Calculated properties

Compound; System; Method; Remark; Mean bond length of oxygen with 4 cation neighbours on the negatively polarised face [angstrom]; Mean QTAIM charge of O coordinated by 4 cations at the negative-polarization surface [e]; Average M–OH distance for OH bridging 2 metal centers on the P− side [angstrom]; Average Bader charge of OH coordinated to 2 cations on the negatively polarized surface [e]
slab model of the orthorhombic Pca21 HfO2 (111) surface (free-standing, 5 cation layers); polar axis c, with 1 HF taken up on each face per 45 Å² cell; r2SCAN+rVV10; not checked against measurements; 2.18; -1.33; 2.14; -0.66